First-principles data

1. Pca2₁ HfO₂ with Y on 6.25% and W on 3.12% of the cation sites, zero external stress, one special quasi-random Hf₂₉Y₂WO₆₄ cell, domain-wall-free switching with interchange of the spacer and polar layers: DFT-PBEsol (remark: not checked against measurements) energy of the reversed state relative to the start, with the dopants left in place 0.7 meV per formula unit, spontaneous polarization (half the charge switched along c) 53.6 μC/cm²
2. Pca2₁ HfO₂ with Sr on 3.12% and Mo on 3.12% of the cation sites, zero external stress, one special quasi-random Hf₃₀SrMoO₆₄ cell, domain-wall-free switching with interchange of the spacer and polar layers: DFT-r2SCAN (remark: not checked against measurements) energy of the reversed state relative to the start, with the dopants left in place 1.8 meV per formula unit, spontaneous polarization (half the charge switched along c) 50.3 μC/cm²
3. Pca2₁ ZrO₂ with Sr on 6.25% and Mo on 6.25% of the cation sites, fully relaxed, one Zr₂₈Sr₂Mo₂O₆₄ SQS, uniform switching through the tetragonal P4_2/nmc structure: DFT (LDA) (remark: not checked against measurements) energy of the reversed state relative to the start, with the dopants left in place -10.9 meV per formula unit, spontaneous polarization (half the charge switched along c) 53.7 μC/cm²
4. polar orthorhombic Hf₀.₇₅Zr₀.₂₅O₂ (space group 29) with cation-site Ca at 3.12% and compensating O vacancies on 1.56% of the O sublattice, zero external stress, one special quasi-random Hf₂₃Zr₈CaO₆₃ cell, domain-wall-free switching with interchange of the spacer and polar layers: DFT (LDA) (remark: not checked against measurements) energy of the reversed state relative to the start, with the dopants left in place 20.8 meV per formula unit, spontaneous polarization (half the charge switched along c) 52.3 μC/cm²
5. Pca2₁ HfO₂ with Mg on 3.12% and Mo on 3.12% of the cation sites, zero external stress, one special quasi-random Hf₃₀MgMoO₆₄ cell, domain-wall-free switching with interchange of the spacer and polar layers: DFT-r2SCAN (remark: not checked against measurements) energy of the reversed state relative to the start, with the dopants left in place -1.4 meV per formula unit, spontaneous polarization (half the charge switched along c) 50.8 μC/cm²
6. polar orthorhombic (Pca21) ZrO2 with Sc on 6.25% of the cation sites, compensating vacancies on 1.56% of the O sites and uncompensated vacancies on 3.12% of the O sites, stress-free, one quasi-random Zr30Sc2O61 cell, uniform polarization reversal through the tetragonal structure: DFT-r2SCAN (remark: not checked against measurements) energy of the reversed state relative to the start, with the dopants left in place 10.2 meV per formula unit, spontaneous polarization (half the charge switched along c) 47.0 μC/cm²
7. polar orthorhombic ZrO₂ (space group 29) with cation-site Zn at 3.12% and compensating O vacancies on 1.56% of the O sublattice, Zr₃₁ZnO₆₃ SQS (one configuration), (001) film strained biaxially by +2%, collective polarization reversal with role reversal of polar and spacer layers: r²SCAN+rVV10 (remark: not checked against measurements) energy of the reversed state relative to the start, with the dopants left in place 11.7 meV per formula unit, spontaneous polarization (half the charge switched along c) 41.3 μC/cm²
8. Pca2₁ HfO₂ with Y on 6.25% and Mo on 3.12% of the cation sites, zero external stress, one special quasi-random Hf₂₉Y₂MoO₆₄ cell, domain-wall-free switching with interchange of the spacer and polar layers: r²SCAN+rVV10 (remark: not checked against measurements) energy of the reversed state relative to the start, with the dopants left in place 1.6 meV per formula unit, spontaneous polarization (half the charge switched along c) 53.5 μC/cm²
9. polar orthorhombic Hf₀.₅Zr₀.₅O₂ (space group Pca2_1) with 3.12% of the cations replaced by La and 1.56% of the anions replaced by F, zero external stress, one special quasi-random Zr₁₆Hf₁₅LaO₆₃F cell, domain-wall-free switching with interchange of the spacer and polar layers: DFT-PBEsol (remark: not checked against measurements) energy of the reversed state relative to the start, with the dopants left in place 14.9 meV per formula unit, spontaneous polarization (half the charge switched along c) 52.1 μC/cm²
10. polar orthorhombic HfO₂ (space group 29) with cation-site Gd at 6.25% and compensating O vacancies on 1.56% of the O sublattice, Hf₃₀Gd₂O₆₃ SQS (one configuration), (111) film strained biaxially by +1%, collective polarization reversal with role reversal of polar and spacer layers: DFT-PBEsol (remark: not checked against measurements) energy of the reversed state relative to the start, with the dopants left in place 15.4 meV per formula unit, spontaneous polarization (half the charge switched along c) 46.2 μC/cm²
11. Pca2₁ Hf₀.₅Zr₀.₅O₂ with Sr on 6.25% and Nb on 12.5% of the cation sites, fully relaxed, one Hf₁₃Zr₁₃Nb₄Sr₂O₆₄ SQS, uniform switching through the tetragonal P4_2/nmc structure: r²SCAN+rVV10 (remark: not checked against measurements) energy of the reversed state relative to the start, with the dopants left in place -20.1 meV per formula unit, spontaneous polarization (half the charge switched along c) 50.7 μC/cm²
12. polar orthorhombic ZrO₂ (space group 29) with cation-site Mg at 6.25% and compensating O vacancies on 3.12% of the O sublattice, uniform switching through the tetragonal structure, (001) film, ε_biax = 0%, one quasirandom Zr₃₀Mg₂O₆₂ cell: DFT-r2SCAN (remark: not checked against measurements; the polar phase is strongly distorted) energy of the reversed state relative to the start, with the dopants left in place 1.4 meV per formula unit, spontaneous polarization (half the charge switched along c) 42.2 μC/cm²